DFT results

When a free-standing (001) film of 8 cation layers cut from polar orthorhombic (Pca21) HfO2 (polar axis c, with 1 × (F⁻ added on the positive face and O replaced by F on the negative face) per 26 Å² cell) is calculated with r²SCAN on r²SCAN+rVV10 geometries (remark: not checked against measurements), the surface formation energy (mean of both faces, relative to the crystal and free HF and H2O at 0 K) is 1.16 J/m2, the energy with respect to the bulk monoclinic (P21/c) phase and isolated HF and H2O molecules at 0 K is 298.2 meV per cation, the bulk energy difference ΔE, parent phase minus monoclinic (P21/c) phase is 61.7 meV per cation and the vacuum level (VL) offset of the +P face with respect to the −P face is -0.78 eV.
We ran PBEsol on r²SCAN+rVV10 geometries on an M-phase (P21/c) Hf0.5Zr0.5O2 (-101) film with 8 layers of metal ions and vacuum on both sides (Hf and Zr occupying alternate planes, -1.5% equibiaxial strain, adsorbate-free) (remark: not checked against measurements) and found that its surface formation energy (mean of both faces, relative to the equally strained crystal) is 1.43 J/m2, its E − E_bulk(monoclinic P21/c, unstrained) is 388.9 meV per cation, its bulk energy change from the unstrained monoclinic (P21/c) phase to the parent crystal at the slab's strain is 10.6 meV per cation and its absolute difference in E_vac between the top and bottom surfaces is 0.00 eV.
We ran r²SCAN on r²SCAN+rVV10 geometries on an M-phase (P21/c) ZrO2 (110) film with 8 layers of metal ions and vacuum on both sides (HF adsorbed on both faces, 3 per 39 Å² on each) (remark: not checked against measurements) and found that its surface formation energy (mean of both faces, relative to the crystal and free HF at 0 K) is -0.97 J/m2, its energy with respect to the bulk monoclinic (P21/c) phase and isolated HF at 0 K is -291.1 meV per cation and its ΔE_ads per HF vs. the bare slab (exothermic if negative) is -1.972 eV.